formula; system; functional; remark; ΔE of the final state (reference: dangling bond alone at q = 0, free H2, one hole at the GaN VBM) [eV]
N dangling bond (backed by three Ga) near the interface of Al2O3 on GaN(0001); 1.1 Å into the GaN from interface 2, the N face, (000-1), of GaN against Al2O3, total charge +1, reaction: among the atoms of N-H + H on an anion, a step that breaks N-H and O-H and forms N-H, Al-O and O-H; DFT (r2SCAN); "one path at one site in one model; not checked against measurements"; -4.10